Calculated properties

At the PET-MAD-S 1.6 (machine-learned potential) level, In3Al2SbAs4 (R3m) shows an elastic constant C<sub>44</sub> of 25.57 GPa, a Voigt-Reuss-Hill Poisson ratio ν<sub>VRH</sub> of 0.289, a Vickers hardness (empirical model) of 4.300 GPa, a polycrystalline longitudinal elastic wave velocity v<sub>l</sub> of 4.390 km s⁻¹, a v<sub>t</sub> (polycrystal) of 2.389 km s⁻¹ and a Debye temperature from elastic constants of 263.5 K.
At the PBEsol level, hcp cadmium shows an elastic constant C<sub>44</sub> of 11.84 GPa, a Voigt-Reuss-Hill Poisson ratio ν<sub>VRH</sub> of 0.331, a polycrystalline longitudinal elastic wave velocity v<sub>l</sub> of 3.025 km s⁻¹, a v<sub>t</sub> (polycrystal) of 1.520 km s⁻¹ and a Debye temperature from elastic constants of 182.9 K. In experiments on it, the C44 is 20.4 GPa (hcp, single crystal), the Poisson's ratio is 0.3 (isotropic), the longitudinal speed of sound is 2.78 km/s (plate (bulk) velocity), the transverse speed of sound is 1.5 km/s (293 K, isotropic solid) and the Debye temperature is 172 K (298 K, calorimetric, fitted to room-temperature data).
At the MACE-MPA-0 (machine-learned potential) level, ordered IrGa<sub>0.5</sub>Al<sub>0.5</sub> (#123) shows an elastic constant C<sub>44</sub> of 105.6 GPa, a Voigt-Reuss-Hill Poisson ratio ν<sub>VRH</sub> of 0.357, a polycrystalline longitudinal elastic wave velocity v<sub>l</sub> of 5.021 km s⁻¹, a v<sub>t</sub> (polycrystal) of 2.366 km s⁻¹ and a Debye temperature from elastic constants of 329.6 K.
According to PET-OMat-S (machine-learned potential), W3Mo3Ru2 (P-4m2) has an elastic constant C<sub>44</sub> of 87.22 GPa, a Voigt-Reuss-Hill Poisson ratio ν<sub>VRH</sub> of 0.394, a polycrystalline longitudinal elastic wave velocity v<sub>l</sub> of 4.969 km s⁻¹, a v<sub>t</sub> (polycrystal) of 2.082 km s⁻¹ and a Debye temperature from elastic constants of 280.9 K.
At the PET-MAD-S 1.6 (machine-learned potential) level, Ba<sub>2</sub>AgCu<sub>2</sub> (#166) shows an elastic constant C<sub>44</sub> of 2.32 GPa and a Voigt-Reuss-Hill Poisson ratio ν<sub>VRH</sub> of 0.344.
According to HSE06, YScCu2 (Fm-3m) has an elastic constant C<sub>44</sub> of 26.65 GPa, a Voigt-Reuss-Hill Poisson ratio ν<sub>VRH</sub> of 0.327, a polycrystalline longitudinal elastic wave velocity v<sub>l</sub> of 4.547 km s⁻¹, a v<sub>t</sub> (polycrystal) of 2.304 km s⁻¹ and a Debye temperature from elastic constants of 286.2 K.
According to PET-OMat-S (machine-learned potential), ScInAl<sub>2</sub>N<sub>4</sub> (#160) has an elastic constant C<sub>44</sub> of 108.4 GPa, a Voigt-Reuss-Hill Poisson ratio ν<sub>VRH</sub> of 0.248, a polycrystalline longitudinal elastic wave velocity v<sub>l</sub> of 8.341 km s⁻¹, a v<sub>t</sub> (polycrystal) of 4.829 km s⁻¹ and a Debye temperature from elastic constants of 732.3 K.
According to Stillinger-Weber (force field), CdZn<sub>5</sub>Se<sub>2</sub>Te<sub>4</sub> (#156) has an elastic constant C<sub>44</sub> of 24.03 GPa, a Voigt-Reuss-Hill Poisson ratio ν<sub>VRH</sub> of 0.313, a polycrystalline longitudinal elastic wave velocity v<sub>l</sub> of 4.084 km s⁻¹, a v<sub>t</sub> (polycrystal) of 2.132 km s⁻¹ and a Debye temperature from elastic constants of 235.9 K.
At the PET-OMAD-S (machine-learned potential) level, HfPtPdZn (I-4m2) shows an elastic constant C<sub>44</sub> of 81.51 GPa and a Voigt-Reuss-Hill Poisson ratio ν<sub>VRH</sub> of 0.382.
According to PET-OMAD-S (machine-learned potential), In<sub>4</sub>PAsN<sub>2</sub> (#111) has an elastic constant C<sub>44</sub> of 36.42 GPa, a Voigt-Reuss-Hill Poisson ratio ν<sub>VRH</sub> of 0.311, a Vickers hardness (empirical model) of 5.486 GPa, a polycrystalline longitudinal elastic wave velocity v<sub>l</sub> of 4.709 km s⁻¹, a v<sub>t</sub> (polycrystal) of 2.466 km s⁻¹ and a Debye temperature from elastic constants of 299.5 K.
According to PET-MAD-S 1.6 (machine-learned potential), ordered TiGa<sub>0.5</sub>Al<sub>1.5</sub> (#166) has an elastic constant C<sub>44</sub> of 88.46 GPa, a Voigt-Reuss-Hill Poisson ratio ν<sub>VRH</sub> of 0.170, a polycrystalline longitudinal elastic wave velocity v<sub>l</sub> of 7.218 km s⁻¹, a v<sub>t</sub> (polycrystal) of 4.554 km s⁻¹ and a Debye temperature from elastic constants of 597.9 K.
According to PET-OMat-S (machine-learned potential), Lu<sub>2</sub>Ni<sub>2</sub>Te (#187) has an elastic constant C<sub>44</sub> of 36.28 GPa, a Voigt-Reuss-Hill Poisson ratio ν<sub>VRH</sub> of 0.348, a polycrystalline longitudinal elastic wave velocity v<sub>l</sub> of 3.633 km s⁻¹, a v<sub>t</sub> (polycrystal) of 1.755 km s⁻¹ and a Debye temperature from elastic constants of 212.2 K.
At the PET-OMAD-S (machine-learned potential) level, Ta2Ti2CN (P3m1) (remark: doubtful: the cell is unstable against strain in DFT) shows an elastic constant C<sub>44</sub> of 65.87 GPa, a Voigt-Reuss-Hill Poisson ratio ν<sub>VRH</sub> of 0.297, a polycrystalline longitudinal elastic wave velocity v<sub>l</sub> of 5.446 km s⁻¹, a v<sub>t</sub> (polycrystal) of 2.928 km s⁻¹ and a Debye temperature from elastic constants of 414.7 K.
According to PET-OMAD-S (machine-learned potential), LuNiSiN (#129) has an elastic constant C<sub>44</sub> of 71.78 GPa, a Voigt-Reuss-Hill Poisson ratio ν<sub>VRH</sub> of 0.317, a polycrystalline longitudinal elastic wave velocity v<sub>l</sub> of 5.063 km s⁻¹, a v<sub>t</sub> (polycrystal) of 2.619 km s⁻¹ and a Debye temperature from elastic constants of 373.0 K.
According to PET-OMat-S (machine-learned potential), MgYAu<sub>2</sub>Ga<sub>2</sub> (#164) has an elastic constant C<sub>44</sub> of 25.61 GPa, a Voigt-Reuss-Hill Poisson ratio ν<sub>VRH</sub> of 0.334, a polycrystalline longitudinal elastic wave velocity v<sub>l</sub> of 3.647 km s⁻¹, a v<sub>t</sub> (polycrystal) of 1.820 km s⁻¹ and a Debye temperature from elastic constants of 225.2 K.
At the PBEsol level, Ga<sub>7</sub>PAs<sub>5</sub>Sb (#160) shows an elastic constant C<sub>44</sub> of 36.47 GPa, a Voigt-Reuss-Hill Poisson ratio ν<sub>VRH</sub> of 0.251, a Vickers hardness (empirical model) of 6.047 GPa, a polycrystalline longitudinal elastic wave velocity v<sub>l</sub> of 4.807 km s⁻¹, a v<sub>t</sub> (polycrystal) of 2.771 km s⁻¹ and a Debye temperature from elastic constants of 321.7 K.
At the r2SCAN level, zirconium silicate (ZrSiO<sub>4</sub>) (#141) shows an elastic constant C<sub>44</sub> of 110.3 GPa, a Voigt-Reuss-Hill Poisson ratio ν<sub>VRH</sub> of 0.296, a polycrystalline longitudinal elastic wave velocity v<sub>l</sub> of 8.947 km s⁻¹, a v<sub>t</sub> (polycrystal) of 4.815 km s⁻¹ and a Debye temperature from elastic constants of 720.5 K. Measurements on it find a C44 of 113.3 GPa (zircon), a Poisson's ratio of 0.25 (zircon, 298 K), a longitudinal speed of sound of 8.935 km/s (zircon, single crystal, 298 K, Hill average from single-crystal elastic constants, ultrasonic pulse), a transverse speed of sound of 4.828 km/s (zircon, single crystal, 298 K, Hill average from single-crystal elastic constants, ultrasonic pulse) and a Debye temperature of 725 K (zircon, from elastic constants).
At the PET-OMat-S (machine-learned potential) level, Mg<sub>2</sub>HgN<sub>2</sub> (#139) shows an elastic constant C<sub>44</sub> of 35.41 GPa, a Voigt-Reuss-Hill Poisson ratio ν<sub>VRH</sub> of 0.271, a polycrystalline longitudinal elastic wave velocity v<sub>l</sub> of 5.068 km s⁻¹, a v<sub>t</sub> (polycrystal) of 2.840 km s⁻¹ and a Debye temperature from elastic constants of 397.3 K.
At the PET-OMat-S (machine-learned potential) level, Rh<sub>2</sub>Ni<sub>3</sub> (#139) shows an elastic constant C<sub>44</sub> of 139.9 GPa, a Voigt-Reuss-Hill Poisson ratio ν<sub>VRH</sub> of 0.308, a polycrystalline longitudinal elastic wave velocity v<sub>l</sub> of 5.670 km s⁻¹, a v<sub>t</sub> (polycrystal) of 2.987 km s⁻¹ and a Debye temperature from elastic constants of 431.8 K.
According to PET-MAD-S 1.6+D3(BJ) (machine-learned potential), K4InBr5 (I4/m) has an elastic constant C<sub>44</sub> of 4.51 GPa, a Voigt-Reuss-Hill Poisson ratio ν<sub>VRH</sub> of 0.294, a polycrystalline longitudinal elastic wave velocity v<sub>l</sub> of 3.009 km s⁻¹, a v<sub>t</sub> (polycrystal) of 1.626 km s⁻¹ and a Debye temperature from elastic constants of 164.7 K.
According to MACE-MPA-0 (machine-learned potential), LuSc<sub>3</sub>O<sub>6</sub> (#146) has an elastic constant C<sub>44</sub> of 84.83 GPa, a Voigt-Reuss-Hill Poisson ratio ν<sub>VRH</sub> of 0.285, a polycrystalline longitudinal elastic wave velocity v<sub>l</sub> of 7.073 km s⁻¹, a v<sub>t</sub> (polycrystal) of 3.880 km s⁻¹ and a Debye temperature from elastic constants of 557.2 K.
At the MACE-MPA-0 (machine-learned potential) level, In2Ga2PSb3 (R3m) shows an elastic constant C<sub>44</sub> of 17.97 GPa, a Voigt-Reuss-Hill Poisson ratio ν<sub>VRH</sub> of 0.312, a Vickers hardness (empirical model) of 3.145 GPa, a polycrystalline longitudinal elastic wave velocity v<sub>l</sub> of 3.820 km s⁻¹, a v<sub>t</sub> (polycrystal) of 1.998 km s⁻¹ and a Debye temperature from elastic constants of 213.1 K.
According to BLYP, RuPdP (F-43m) has an elastic constant C<sub>44</sub> of 32.40 GPa, a Voigt-Reuss-Hill Poisson ratio ν<sub>VRH</sub> of 0.346, a polycrystalline longitudinal elastic wave velocity v<sub>l</sub> of 5.300 km s⁻¹, a v<sub>t</sub> (polycrystal) of 2.571 km s⁻¹ and a Debye temperature from elastic constants of 344.2 K.
At the MACE-MPA-0 (machine-learned potential) level, Ta2V3C2N3 (P-6m2) shows an elastic constant C<sub>44</sub> of 52.15 GPa, a Voigt-Reuss-Hill Poisson ratio ν<sub>VRH</sub> of 0.343, a polycrystalline longitudinal elastic wave velocity v<sub>l</sub> of 6.394 km s⁻¹, a v<sub>t</sub> (polycrystal) of 3.127 km s⁻¹ and a Debye temperature from elastic constants of 485.6 K.